DFT results

At the r²SCAN with HSE06's shift level, Si$_{0.62}$Al$_{0.19}$B$_{0.19}$O$_{x}$ glass (remark: a learned potential made the glass) shows a calculated Tauc gap of 7.19 eV and a refractive index at 633 nm of 1.479.
According to r²SCAN+rVV10, amorphous Ge11Sb11S78 (remark: a learned potential made the glass) has a density of 2.777 g/cm³, a Young's modulus of 11.9 GPa, a mean coordination of 2.35, a mean bond length of 2.252 Å and a formation energy of -0.102 eV/atom.
According to r²SCAN+rVV10, Ga–Sb–Te–Se glass (17 at.% Ga, 37 at.% Sb, 40 at.% Te and 6 at.% Se) (remark: a learned potential made the glass) has a density of 5.658 g/cm³, a Young's modulus of 25.9 GPa, a mean coordination of 2.99, a mean bond length of 2.769 Å and a formation energy of -0.115 eV/atom.
At the HSE level, silicon strontium oxynitride glass (Si$_{0.51}$Sr$_{0.49}$O$_{1.155}$N$_{0.237}$) (remark: a learned potential made the glass) shows a calculated gap with tail states of 4.18 eV.
According to r²SCAN with HSE06's shift, amorphous Ge26Te45Se29 (remark: a learned potential made the glass) has a refractive index at 1550 nm of 3.448.
At the r²SCAN with HSE06's shift level, Al$_{0.64}$P$_{0.27}$Si$_{0.09}$O$_{x}$ glass (remark: a learned potential made the glass) shows a calculated Tauc gap of 6.53 eV and a refractive index at 633 nm of 1.563.
At the r²SCAN with HSE06's shift level, Al$_{0.69}$Nb$_{0.17}$Sc$_{0.14}$O$_{x}$ glass (remark: a learned potential made the glass) shows a calculated Tauc gap of 4.44 eV and a refractive index at 633 nm of 1.889.
According to r²SCAN, Si$_{0.71}$Ba$_{0.19}$P$_{0.1}$O$_{x}$ glass (remark: a learned potential made the glass) has a static dielectric constant of 6.75.